DFT results

1. the aqueous cleavage of the B-O bond of B(OH)2-OB(OH)2 (a cluster model of B2O3) by water, 3 further explicit waters, in pure water, an alternative to the lowest path found, associative path: r2SCAN-D4/SMD//B3LYP-D4 (remark: this method missed its lab check) ΔG‡ at 25 °C (maximum rise in G from the reactants or any prior minimum) 37.3 kJ mol⁻¹